Calculated properties

Task: estimate the ωB97M-V//ωB97X-D3(BJ) result for the gas-phase dissociative ionization e⁻ + WCp(CO)(NO) → W(CO)(NO) + Cp⁺ + 2 e⁻ (remark: not checked against measurements; the double hybrid and the other functionals disagree; a ground state's spin is unsure).
Answer: Eth (thermochemical, 0 K) 13.49 eV

Q: What does B2GP-PLYP-D3(BJ)//ωB97X-D3(BJ) give for the gas-phase dissociative ionization e⁻ + Ti(OMe)3(SMe) → Ti(OMe)2(SMe) + OCH3⁺ (rearranged) + 2 e⁻ (remark: not checked against measurements)?
A: The Eth (thermochemical, 0 K) is 11.44 eV.

Task: estimate the CCSD(T)//ωB97X-D3(BJ) result for the gas-phase dissociative ionization e⁻ + RuMeCl2 → RuCl2 + CH3⁺ + 2 e⁻ (remark: not checked against measurements).
Answer: Eth (thermochemical, 0 K) 11.72 eV

Q: What does B2GP-PLYP-D3(BJ)//ωB97X-D3(BJ) give for electron-impact cracking of CFBrI2 gas to CBrI2⁺ + F + 2e⁻ (remark: this method's mean absolute error is over its lab check's limit)?
A: The Eth (thermochemical, 0 K) is 11.65 eV.

Q: What does r2SCAN-D4//ωB97X-D3(BJ) give for the electron-induced ionization and fragmentation of an isolated Li(OAc) molecule into atomic lithium and a rearranged OAc⁺ ion (2 outgoing electrons) (remark: not checked against measurements)?
A: The Eth (thermochemical, 0 K) is 12.79 eV.

Task: estimate the CCSD(T)//ωB97X-D3(BJ) result for the polar dissociation of an isolated SiH2(OH) molecule to SiH2⁺ and OH⁻ by electron impact (remark: not checked against measurements).
Answer: Eth (thermochemical, 0 K) 11.55 eV

Q: What does PBE0-D3(BJ)//ωB97X-D3(BJ) give for the gas-phase dissociative electron attachment e⁻ + SiH2(OSiMe3) → SiH(OSiMe3) + H⁻ (remark: not checked against measurements)?
A: The Eth (thermochemical, 0 K) is 1.92 eV.

Q: What does CCSD(T)//ωB97X-D3(BJ) give for the gas-phase dissociative ionization e⁻ + HNEtMe → CH3NHCHCH3 + H⁺ + 2 e⁻ (parent molecule: ethylmethylamine)?
A: The Eth (thermochemical, 0 K) is 17.48 eV.